Computed values

According to r²SCAN, an In atom (bonded to 5 O; to 6 O without the defect; 2.90 Å from the defect) at interstitial H (charge +1; as a hydroxyl; nearest metals Zn at 2.4 Å, In at 2.7 Å, In at 2.9 Å, Zn at 2.9 Å and In at 2.9 Å) in amorphous form of InGaZnO4 (remark: such values missed their lab check, which had only other elements; a learned potential made the glass; includes a lasting rearrangement of the glass) has a ¹¹⁵In quadrupolar coupling constant C_Q of 248 MHz and an EFG tensor asymmetry of 0.74.